crystal, symmetry, case, functional, remark, result
tetragonal molybdenum disilicide (MoSi₂), I4/mmm, "C11b structure, in biaxial tension in (110), equal strains in the plane, free along its normal", DFT (r2SCAN), past the first instability in r2SCAN, "lowest phonon frequency at 10% biaxial strain (small-supercell wavevectors, translational modes excluded, negative if imaginary) -2.98 THz; lowest phonon frequency at 12% biaxial strain (small-supercell wavevectors, translational modes excluded, negative if imaginary) -4.32 THz"
hexagonal silicon nitride (Si₃N₄), P6₃/m, "β-Si3N4-type structure, in uniaxial strain normal to (11-20), lateral lattice held", DFT (r2SCAN), -, "min. phonon freq. (18% tensile strain, small-supercell q-points, excl. Γ acoustic modes, imaginary if < 0) 5.34 THz"
hexagonal carbon (C), P6₃/mmc, "graphitic structure, in shear on (0001) along [2-1-10], other stresses relaxed", r2SCAN+rVV10, -, "lowest phonon frequency at 10.1% shear strain (small-supercell wavevectors, translational modes excluded, negative if imaginary) 0.89 THz"
Cu, Fm-3m, "under a constant hydrostatic pressure of 8 GPa, in tension along [111], other stresses relaxed, stress and strain counted from the hydrostatic state", DFT (r2SCAN), -, "min. phonon freq. (7.5% tensile strain, small-supercell q-points, excl. Γ acoustic modes, imaginary if < 0) 2.80 THz; min. phonon freq. (10% tensile strain, small-supercell q-points, excl. Γ acoustic modes, imaginary if < 0) 2.27 THz"
cubic indium phosphide (InP), F4̄3m, "under a constant hydrostatic pressure of 8 GPa, in tension along [100], other stresses relaxed, stress and strain counted from the hydrostatic state", DFT (r2SCAN), -, "min. phonon freq. (12.5% tensile strain, small-supercell q-points, excl. Γ acoustic modes, imaginary if < 0) 1.62 THz; min. phonon freq. (17.5% tensile strain, small-supercell q-points, excl. Γ acoustic modes, imaginary if < 0) 1.67 THz"
hexagonal ruthenium (Ru), P6₃/mmc, "in shear on (11-22) along [11-2-3], other stresses relaxed", DFT (r2SCAN), -, "lowest phonon frequency at 14% shear strain (small-supercell wavevectors, translational modes excluded, negative if imaginary) 2.37 THz"
cubic silicon (Si), Fd3̄m, "in shear on (001) along [110], other stresses relaxed", DFT (r2SCAN), -, "lowest phonon frequency at 24.5% shear strain (small-supercell wavevectors, translational modes excluded, negative if imaginary) 3.57 THz"
GaAs, F-43m, "under a constant hydrostatic pressure of 8 GPa, in tension along [100], other stresses relaxed, stress and strain counted from the hydrostatic state", DFT (r2SCAN), -, "min. phonon freq. (17.5% tensile strain, small-supercell q-points, excl. Γ acoustic modes, imaginary if < 0) 1.51 THz; min. phonon freq. (25% tensile strain, small-supercell q-points, excl. Γ acoustic modes, imaginary if < 0) 1.08 THz"
Al2O3, R-3c, "corundum-type structure, in shear on (0001) along [-1100], other stresses relaxed", DFT (r2SCAN), past the first instability in r2SCAN, "lowest phonon frequency at 21% shear strain (small-supercell wavevectors, translational modes excluded, negative if imaginary) -2.72 THz"
hexagonal tantalum nitride (TaN), P6̄m2, "WC-type structure, in shear on (10-11) along [-12-10], other stresses relaxed", DFT (r2SCAN), -, "lowest phonon frequency at 17.5% shear strain (small-supercell wavevectors, translational modes excluded, negative if imaginary) 2.67 THz"
cubic rhodium (Rh), Fm3̄m, in hydrostatic tension, DFT (r2SCAN), "run without spin, though a magnetic state lies lower at the highest stress; past the first instability in r2SCAN", "minimum phonon frequency over q-points commensurate with a small supercell at an average linear strain of 10% (excluding acoustic modes at Γ, imaginary given as negative) -1.27 THz"
trigonal silica (SiO₂), P3₁21, "α-quartz structure, in tension along [2-1-13], other stresses relaxed", DFT (r2SCAN), "the indices depend on the axes' setting, which may be turned 180° about c from the usual one", "lowest phonon frequency (of the zone-centre optical modes, negative if imaginary, at 30% tensile strain) 4.32 THz"
cubic iridium (Ir), Fm3̄m, "in shear on (111) along [1-10], other stresses relaxed", DFT (r2SCAN), -, "lowest phonon frequency at 10.5% shear strain (small-supercell wavevectors, translational modes excluded, negative if imaginary) 1.35 THz"
WSi2, I4/mmm, "C11b structure, under a constant hydrostatic pressure of 8 GPa, in tension along [100], other stresses relaxed, stress and strain counted from the hydrostatic state", DFT (r2SCAN), -, "min. phonon freq. (10% tensile strain, small-supercell q-points, excl. Γ acoustic modes, imaginary if < 0) 2.93 THz; min. phonon freq. (12.5% tensile strain, small-supercell q-points, excl. Γ acoustic modes, imaginary if < 0) 1.73 THz"
cubic ruthenium aluminide (RuAl), Pm3̄m, in hydrostatic tension, DFT (r2SCAN), "run without spin, though a magnetic state lies lower at the highest stress; past the first instability in r2SCAN", "minimum phonon frequency over q-points commensurate with a small supercell at an average linear strain of 12% (excluding acoustic modes at Γ, imaginary given as negative) -0.59 THz"
Pt, Fm-3m, "in tension along [110], other stresses relaxed", DFT (r2SCAN), "a lower, probably false magnetic state was set aside", "min. phonon freq. (2.5% tensile strain, small-supercell q-points, excl. Γ acoustic modes, imaginary if < 0) 1.98 THz"
hexagonal gallium nitride (GaN), P6₃mc, "wurtzite structure, in tension along [0001], other stresses relaxed", DFT (r2SCAN), -, "min. phonon freq. (12.5% tensile strain, small-supercell q-points, excl. Γ acoustic modes, imaginary if < 0) 2.98 THz"
cubic scandium trialuminide (Al₃Sc), Pm3̄m, "L12 structure, in shear on (111) along [1-10], other stresses relaxed", DFT (r2SCAN), -, "lowest phonon frequency at 17.5% shear strain (small-supercell wavevectors, translational modes excluded, negative if imaginary) 3.83 THz"
NiAl, Pm-3m, "in biaxial tension in (100), equal strains in the plane, free along its normal", DFT (r2SCAN), past the first instability in r2SCAN, "lowest phonon frequency at 8% biaxial strain (small-supercell wavevectors, translational modes excluded, negative if imaginary) -0.75 THz; lowest phonon frequency at 12% biaxial strain (small-supercell wavevectors, translational modes excluded, negative if imaginary) -1.78 THz; lowest phonon frequency at 20% biaxial strain (small-supercell wavevectors, translational modes excluded, negative if imaginary) -2.42 THz"
Al, Fm-3m, "in compression along [111], other stresses relaxed", DFT (r2SCAN), past the first instability in r2SCAN, "lowest vibrational frequency of a small supercell strained 14% in compression (rigid translations removed, imaginary shown as negative) -0.94 THz"
cubic ruthenium monosilicide (RuSi), Pm3̄m, "in tension along [111], other stresses relaxed", DFT (r2SCAN), -, "min. phonon freq. (5% tensile strain, small-supercell q-points, excl. Γ acoustic modes, imaginary if < 0) 2.92 THz; min. phonon freq. (7.5% tensile strain, small-supercell q-points, excl. Γ acoustic modes, imaginary if < 0) 0.76 THz"
cubic tantalum (Ta), Im3̄m, "in shear on (110) along [001], other stresses relaxed", DFT (r2SCAN), past the first instability in r2SCAN, "lowest phonon frequency at 17.5% shear strain (small-supercell wavevectors, translational modes excluded, negative if imaginary) -0.95 THz; lowest phonon frequency at 28% shear strain (small-supercell wavevectors, translational modes excluded, negative if imaginary) -2.17 THz"
cubic cobalt disilicide (CoSi₂), Fm3̄m, "fluorite-type structure, in shear on (111) along [-1-12], other stresses relaxed", DFT (r2SCAN), -, "lowest phonon frequency at 7% shear strain (small-supercell wavevectors, translational modes excluded, negative if imaginary) 2.53 THz; lowest phonon frequency at 10.5% shear strain (small-supercell wavevectors, translational modes excluded, negative if imaginary) 0.54 THz"
cubic magnesium oxide (MgO), Fm3̄m, "in tension along [100], other stresses relaxed", DFT (r2SCAN), past the first instability in r2SCAN, "min. phonon freq. (12.5% tensile strain, small-supercell q-points, excl. Γ acoustic modes, imaginary if < 0) -3.93 THz; min. phonon freq. (15% tensile strain, small-supercell q-points, excl. Γ acoustic modes, imaginary if < 0) -4.96 THz"
orthorhombic titanium disilicide (TiSi₂), Fddd, "C54 structure, axes b < a < c, in shear on (011) along [01-1], other stresses relaxed", DFT (r2SCAN), past the first instability in r2SCAN, "lowest phonon frequency at 21% shear strain (small-supercell wavevectors, translational modes excluded, negative if imaginary) -2.29 THz"
orthorhombic nickel monosilicide (NiSi), Pnma, "MnP-type structure, axes b < a < c, in shear on (010) along [100], other stresses relaxed", DFT (r2SCAN), -, "lowest phonon frequency at 14% shear strain (small-supercell wavevectors, translational modes excluded, negative if imaginary) 3.77 THz"
hexagonal silicon carbide (SiC), P6₃mc, "4H polytype, in shear on (11-20) along [0001], other stresses relaxed", DFT (r2SCAN), past the first instability in r2SCAN, "lowest phonon frequency at 35% shear strain (small-supercell wavevectors, translational modes excluded, negative if imaginary) 2.45 THz"
hexagonal zinc oxide (ZnO), P6₃mc, "wurtzite structure, in tension along [2-1-10], other stresses relaxed", DFT (r2SCAN), -, "min. phonon freq. (17.5% tensile strain, small-supercell q-points, excl. Γ acoustic modes, imaginary if < 0) 1.91 THz"
cubic titanium nitride (TiN), Fm3̄m, "in compression along [100], other stresses relaxed", DFT (r2SCAN), past the first instability in r2SCAN, "lowest vibrational frequency of a small supercell strained 14% in compression (rigid translations removed, imaginary shown as negative) -3.09 THz; lowest vibrational frequency of a small supercell strained 16% in compression (rigid translations removed, imaginary shown as negative) -6.61 THz; lowest vibrational frequency of a small supercell strained 18% in compression (rigid translations removed, imaginary shown as negative) -12.31 THz; lowest vibrational frequency of a small supercell strained 28% in compression (rigid translations removed, imaginary shown as negative) -36.52 THz"
hexagonal zirconium diboride (ZrB₂), P6/mmm, "AlB2-type structure, in shear on (0001) along [2-1-10], other stresses relaxed", DFT (r2SCAN), past the first instability in r2SCAN, "lowest phonon frequency at 24.5% shear strain (small-supercell wavevectors, translational modes excluded, negative if imaginary) -2.77 THz"
hexagonal aluminum nitride (AlN), P6₃mc, "wurtzite structure, in uniaxial strain normal to (10-10), lateral lattice held", DFT (r2SCAN), -, "min. phonon freq. (18% tensile strain, small-supercell q-points, excl. Γ acoustic modes, imaginary if < 0) 5.34 THz"
rhombohedral lithium niobate (LiNbO₃), R3c, "LiNbO3-type structure, in compression along [10-10], other stresses relaxed", DFT (r2SCAN), past the first instability in r2SCAN, "lowest vibrational frequency of a small supercell strained 18% in compression (rigid translations removed, imaginary shown as negative) -0.84 THz; lowest vibrational frequency of a small supercell strained 20% in compression (rigid translations removed, imaginary shown as negative) -2.24 THz"